Computed values

[r2SCAN] NbMoPt₆ (space group #25): average volume of niobium atoms by Bader partitioning = 11.6 Å3, average volume of molybdenum atoms by Bader partitioning = 12.3 Å3, average volume of platinum atoms by Bader partitioning = 16.6 Å3
[r2SCAN+rVV10] C₂₃H₁₃NO₂ (space group #11): average volume of carbon atoms by Bader partitioning = 10.3 Å3, average volume of hydrogen atoms by Bader partitioning = 6.4 Å3, average volume of oxygen atoms by Bader partitioning = 18.1 Å3, average volume of nitrogen atoms by Bader partitioning = 14.3 Å3
[r2SCAN] K₂BaRuO₄ (space group #119): average volume of potassium atoms by Bader partitioning = 18.0 Å3, average volume of barium atoms by Bader partitioning = 24.2 Å3, average volume of ruthenium atoms by Bader partitioning = 18.2 Å3, average volume of oxygen atoms by Bader partitioning = 15.2 Å3
[r2SCAN] LaAu₂As₂ (space group #139): average volume of lanthanum atoms by Bader partitioning = 22.7 Å3, average volume of gold atoms by Bader partitioning = 21.2 Å3, average volume of arsenic atoms by Bader partitioning = 21.3 Å3
[r2SCAN] La₆MgGa₂ (space group #71): average volume of lanthanum atoms by Bader partitioning = 33.1 Å3, average volume of magnesium atoms by Bader partitioning = 36.4 Å3, average volume of gallium atoms by Bader partitioning = 31.3 Å3
[r2SCAN+rVV10] KHg(CN)₂I (space group #63): average volume of potassium atoms by Bader partitioning = 21.7 Å3, average volume of mercury atoms by Bader partitioning = 23.6 Å3, average volume of carbon atoms by Bader partitioning = 13.2 Å3, average volume of nitrogen atoms by Bader partitioning = 22.7 Å3, average volume of iodine atoms by Bader partitioning = 48.8 Å3
[r2SCAN+rVV10] Ta₃SI₇ (space group #156): average volume of tantalum atoms by Bader partitioning = 15.3 Å3, average volume of sulfur atoms by Bader partitioning = 26.1 Å3, average volume of iodine atoms by Bader partitioning = 37.7 Å3
[r2SCAN] Ce₂Zn₁₇ (space group #166): average volume of cerium atoms by Bader partitioning = 21.4 Å3, average volume of zinc atoms by Bader partitioning = 15.3 Å3
[r2SCAN] NaRhUSe₃ (space group #63): average volume of sodium atoms by Bader partitioning = 10.1 Å3, average volume of rhodium atoms by Bader partitioning = 19.3 Å3, average volume of uranium atoms by Bader partitioning = 19.4 Å3, average volume of selenium atoms by Bader partitioning = 30.8 Å3
[r2SCAN] Pd8Ge2As (space group C2/m): average volume of palladium atoms by Bader partitioning = 16.0 Å3, average volume of germanium atoms by Bader partitioning = 12.4 Å3, average volume of arsenic atoms by Bader partitioning = 14.4 Å3
[r2SCAN] NiRhIrPt (space group P4mm): average volume of nickel atoms by Bader partitioning = 9.7 Å3, average volume of rhodium atoms by Bader partitioning = 13.1 Å3, average volume of iridium atoms by Bader partitioning = 15.1 Å3, average volume of platinum atoms by Bader partitioning = 16.0 Å3
[r2SCAN+U] NaNpO2(OH)2 (space group P212121): average volume of sodium atoms by Bader partitioning = 8.8 Å3, average volume of neptunium atoms by Bader partitioning = 15.4 Å3, average volume of oxygen atoms by Bader partitioning = 15.4 Å3, average volume of hydrogen atoms by Bader partitioning = 2.1 Å3
[r2SCAN] La₂Pt₃AgGa₄ (space group #115): average volume of lanthanum atoms by Bader partitioning = 21.6 Å3, average volume of platinum atoms by Bader partitioning = 25.4 Å3, average volume of silver atoms by Bader partitioning = 19.9 Å3, average volume of gallium atoms by Bader partitioning = 14.9 Å3
[r2SCAN] Ti₄CuInN₂ (space group #187): average volume of titanium atoms by Bader partitioning = 10.0 Å3, average volume of copper atoms by Bader partitioning = 19.6 Å3, average volume of indium atoms by Bader partitioning = 24.0 Å3, average volume of nitrogen atoms by Bader partitioning = 11.5 Å3
[r2SCAN] PaFeSi (space group #63): average volume of protactinium atoms by Bader partitioning = 20.3 Å3, average volume of iron atoms by Bader partitioning = 13.8 Å3, average volume of silicon atoms by Bader partitioning = 17.5 Å3
[r2SCAN] NdCuSb₂ (space group #129): average volume of neodymium atoms by Bader partitioning = 20.8 Å3, average volume of copper atoms by Bader partitioning = 15.1 Å3, average volume of antimony atoms by Bader partitioning = 30.3 Å3
[r2SCAN] ScNiRuGa (space group #216): average volume of scandium atoms by Bader partitioning = 9.4 Å3, average volume of nickel atoms by Bader partitioning = 14.3 Å3, average volume of ruthenium atoms by Bader partitioning = 19.1 Å3, average volume of gallium atoms by Bader partitioning = 13.5 Å3
[r2SCAN] CaNi₆Zn₆ (space group #71): average volume of calcium atoms by Bader partitioning = 12.2 Å3, average volume of nickel atoms by Bader partitioning = 13.1 Å3, average volume of zinc atoms by Bader partitioning = 13.4 Å3
[r2SCAN+rVV10] ZnMnIn₄Se₈ (space group #81): average volume of zinc atoms by Bader partitioning = 14.9 Å3, average volume of manganese atoms by Bader partitioning = 15.3 Å3, average volume of indium atoms by Bader partitioning = 20.8 Å3, average volume of selenium atoms by Bader partitioning = 33.5 Å3
[r2SCAN] ScPd3Al2 (space group P4/mmm): average volume of scandium atoms by Bader partitioning = 11.1 Å3, average volume of palladium atoms by Bader partitioning = 22.6 Å3, average volume of aluminum atoms by Bader partitioning = 6.6 Å3
[r2SCAN+rVV10] K₃Bi₂PuS₆ (space group #12): average volume of potassium atoms by Bader partitioning = 20.9 Å3, average volume of bismuth atoms by Bader partitioning = 22.2 Å3, average volume of plutonium atoms by Bader partitioning = 20.9 Å3, average volume of sulfur atoms by Bader partitioning = 32.3 Å3
[r2SCAN] KSr₃(CO₃)₄ (space group #155): average volume of potassium atoms by Bader partitioning = 20.4 Å3, average volume of strontium atoms by Bader partitioning = 17.9 Å3, average volume of carbon atoms by Bader partitioning = 3.5 Å3, average volume of oxygen atoms by Bader partitioning = 18.3 Å3
[r2SCAN] BaCa₃Mg₂ (space group #123): average volume of barium atoms by Bader partitioning = 46.8 Å3, average volume of calcium atoms by Bader partitioning = 27.6 Å3, average volume of magnesium atoms by Bader partitioning = 51.2 Å3
[r2SCAN+rVV10] C₁₈H₂₀B₂F₆MnN₁₂Sb (space group #2): average volume of fluorine atoms by Bader partitioning = 16.5 Å3
[r2SCAN+rVV10] MgIn6Br8 (space group R-3): average volume of magnesium atoms by Bader partitioning = 5.9 Å3, average volume of indium atoms by Bader partitioning = 31.6 Å3, average volume of bromine atoms by Bader partitioning = 36.2 Å3
[r2SCAN] TiAuB (space group #63): average volume of titanium atoms by Bader partitioning = 9.0 Å3, average volume of gold atoms by Bader partitioning = 19.2 Å3, average volume of boron atoms by Bader partitioning = 9.5 Å3
[r2SCAN] K4IrO6 (space group R-3c): average volume of potassium atoms by Bader partitioning = 19.6 Å3, average volume of iridium atoms by Bader partitioning = 9.6 Å3, average volume of oxygen atoms by Bader partitioning = 16.1 Å3
[r2SCAN] MnRhAs₂ (space group #31): average volume of manganese atoms by Bader partitioning = 11.0 Å3, average volume of rhodium atoms by Bader partitioning = 16.4 Å3, average volume of arsenic atoms by Bader partitioning = 18.8 Å3
[r2SCAN] Cu₃Ga (space group #139): average volume of copper atoms by Bader partitioning = 11.9 Å3, average volume of gallium atoms by Bader partitioning = 12.8 Å3
[r2SCAN] LaAuZnP₂ (space group #156): average volume of lanthanum atoms by Bader partitioning = 21.0 Å3, average volume of gold atoms by Bader partitioning = 22.8 Å3, average volume of zinc atoms by Bader partitioning = 14.5 Å3, average volume of phosphorus atoms by Bader partitioning = 22.9 Å3
[r2SCAN+rVV10] Cs₄AgI₃ (space group #65): average volume of cesium atoms by Bader partitioning = 43.3 Å3, average volume of silver atoms by Bader partitioning = 59.0 Å3, average volume of iodine atoms by Bader partitioning = 64.2 Å3
[r2SCAN] CsRbPd2O4 (space group Amm2): average volume of cesium atoms by Bader partitioning = 36.2 Å3, average volume of rubidium atoms by Bader partitioning = 28.3 Å3, average volume of palladium atoms by Bader partitioning = 21.0 Å3, average volume of oxygen atoms by Bader partitioning = 16.1 Å3